Mg2Mn2S3Se [C2/m] / DFT-LDA (remark: doubtful) / average electron effective mass 1.31 m_e
ZnS [P6_3mc], [1-100] axis strained uniaxially by +0.75% / r2SCAN meta-GGA / average electron effective mass 0.19 m_e [measured: unstrained ZnS (hexagonal (C6v)): electron mass 0.28 m_e (single crystal)]
K3WO4F [P-43m] / MS2 / average electron effective mass 0.63 m_e
LaYAl2O6 [Imm2], at 6 GPa / LAK / average electron effective mass 0.74 m_e
BaGe3Te4 [Pm] / TASK / average electron effective mass 0.32 m_e
PbH3Br [Cmc2_1] / HSEsol / average electron effective mass 0.37 m_e
SnPSe [Pnna], -2% biaxial strain in the (001) plane / rev-vdW-DF2 / average electron effective mass 0.50 m_e
AgLiAl2Te4 [I-4] / GGA-PBEsol / average electron effective mass 0.17 m_e
C6H4F8N2O6 [P-1], P = 1 GPa / r²SCAN+D3(BJ) (remark: doubtful) / average electron effective mass 7.33 m_e
Ga5AlP3As3 [P3m1] / DFT-LDA / average electron effective mass 0.08 m_e
CdI2-type SiS2 [P-3m1], at 8 GPa / HSE06+D3 / average electron effective mass 0.33 m_e
Ba2La2O5 [P2_1/c], under biaxial strain of +1.5% in the (001) plane / r2SCAN meta-GGA (remark: doubtful) / average electron effective mass 1.97 m_e
LiSeO4 [P-1] / GGA-PBEsol / average electron effective mass 1.13 m_e
Mg5Se4Te [I4/m] / GGA-PBEsol (remark: doubtful) / average electron effective mass 0.27 m_e
InAl3SbAs3 [P3m1] / GGA-PBEsol / average electron effective mass 0.08 m_e
Ba2TaNbO7 [Amm2], on the lattice of Sr2TaNbO7 / GGA-PBEsol / average electron effective mass 0.78 m_e
C10H14O4Pt [P-1] / rVV10 (remark: doubtful) / average electron effective mass 2.80 m_e
GaSCl [Amm2], under biaxial strain of +1.5% in the (001) plane / HSE06+D3 / average electron effective mass 0.33 m_e
Li2AgF3 [P-3m1] / TASK / average electron effective mass 1.42 m_e
PbN3Cl [P2_1/m] / MS1 (remark: doubtful) / average electron effective mass 0.76 m_e
CaPb2Br6 [R-3m] / HSE06 hybrid DFT / average electron effective mass 0.44 m_e
GeAs4S7 [P-3m1], in the GeSb4S7 lattice / GLLB-SC / average electron effective mass 0.23 m_e
Y2C3N6 [C2/m], -1.2% biaxial strain in the (001) plane / GGA-PBEsol / average electron effective mass 0.78 m_e
Sn2BiNbO6 [R3], +1.5% uniaxial strain along [11-20] / rev-vdW-DF2 (remark: doubtful) / average electron effective mass 1.19 m_e
Cs2Sr2PAs [P4mm] / mBJ / average electron effective mass 0.33 m_e
Ag2ZnSiSe2Te2 [C2], uniaxial strain ∥ [100]: +2%, transverse dimensions constant / GGA-PBEsol (remark: doubtful: the gap is so narrow that the bands may be inverted) / average electron effective mass 0.05 m_e
SrPb2Te3 [P-3m1], in the SrSn2Te3 lattice / OFR2 / average electron effective mass 0.19 m_e
CsNaOsO4 [I-4], -1% uniaxial strain along [001] / GGA-PBEsol / average electron effective mass 3.48 m_e
Bi2Si2O7 [C2/m], under biaxial strain of +0.5% in the (001) plane / r2SCAN meta-GGA / average electron effective mass 0.73 m_e
K2NiF4-type Ca2SiO4 [I4/mmm], at 8 GPa / HSE06 hybrid DFT / average electron effective mass 0.58 m_e
LuBiO4 [P2/c] / r2SCAN meta-GGA / average electron effective mass 0.29 m_e
Ba3ZnS4 [R-3c] / HSE06 hybrid DFT / average electron effective mass 0.86 m_e